First-principles data

O interstitial in amorphous InGaZnO$_{4}$ (cooling rate 3 K/ps) (site relaxing to a peroxide at q = 0, first O: d(O–Zn) = 2.05 Å, d(O–In) = 2.24, 2.26 Å, second O: d(O–In) = 2.13, 2.17 Å, E$_{F}$ = E$_{CBM}$, μ_O = ½E(O$_{2}$)) was studied in HSE06 (remark: a learned potential made the glass; not checked against measurements, and a related check on crystals missed; a single hole may be bound too weakly; one site in one model; includes a lasting rearrangement of the glass), where its defect formation energy E^f[X^q] for q = -1 equals 0.61 eV. Within RPBE//rev-vdW-DF2, Mo(CO)(NO) adsorbed on Mo(111) (remark: the same calculation in rev-vdW-DF2 missed its lab check; some starts fell apart, so it may be short-lived) is found to have a formation energy w.r.t. Mo(s) + CH$_{4}$(g) + H$_{2}$O(g) + NH$_{3}$(g) + H$_{2}$(g) of 2.73 eV. Within r²SCAN, the neutral point defect V$_\text{Si}$ in orthorhombic TiSi$_{2}$ (titanium disilicide) in Fddd (remark: not checked against measurements) is found to have a defect formation energy with the Si chemical potential set to bulk Si of 2.46 eV. CHCHC(ads) on O-precovered Ru(0001) with an O areal density of 11.8 × 10^14 cm⁻² (in-plane cell area 1.02 nm²) was studied in rev-vdW-DF2 (remark: this method missed its lab check on clean surfaces; the layer rearranges into a higher form than its reference, and a lower one may exist), where its formation energy (reference species: CH$_{4}$(g), H$_{2}$(g)) equals 4.38 eV and its change in adsorption energy relative to the clean surface (positive = weaker binding) equals 1.82 eV. Within RPBE//rev-vdW-DF2, MoO(NH3)(OH) adsorbed on Mo/N-terminated β-Mo2N(001) (remark: the same calculation in rev-vdW-DF2 missed its lab check) is found to have a formation energy w.r.t. Mo(s) + NH$_{3}$(g) + H$_{2}$O(g) + H$_{2}$(g) of -1.80 eV. CF3CO adsorbed on Rh(111) was studied in r2SCAN+rVV10//rev-vdW-DF2 (remark: the same calculation in rev-vdW-DF2 missed its lab check; the slab's lower magnetic state isn't used), where its formation energy ΔE$_{f}$ with respect to gaseous H$_{2}$O, CH$_{4}$, HF and H$_{2}$ equals 3.69 eV. ScHCl$_{2}$* on Al/Sc-terminated Al$_{3}$Sc(111) was studied in optB88-vdW//rev-vdW-DF2 (remark: the same calculation in rev-vdW-DF2 missed its lab check), where its energy of formation from Sc(s), HCl(g) and H$_{2}$(g) equals -5.43 eV. CCHC adsorbed on the Ir(211) surface was studied in rev-vdW-DF2 (remark: this method missed its lab check), where its formation energy (reference species: CH$_{4}$(g), H$_{2}$(g)) equals 3.23 eV. CH2C(C)NC adsorbed on Co/Si-terminated CoSi(100) was studied in optB88-vdW//rev-vdW-DF2 (remark: the same calculation in rev-vdW-DF2 missed its lab check), where its formation energy relative to CH$_{4}$(g), NH$_{3}$(g) and H$_{2}$(g) equals 6.01 eV. Within HSE06, a substitutional nitrogen impurity (N_O) in amorphous In-Ga-Zn-O of composition In:Ga:Zn = 4:1:1 (O site with original O–In bond lengths of 2.12, 2.15, 2.17 and 2.20 Å, E$_{F}$ at the CBM, referenced to ½N$_{2}$ and ½O$_{2}$) (remark: a learned potential made the glass; not checked against measurements, and a related check on crystals missed; one site in one model) is found to have a defect formation energy E^f[X^q] for q = +1 of 5.41 eV and a defect formation energy E^f[X^q] for q = -1 of 4.16 eV.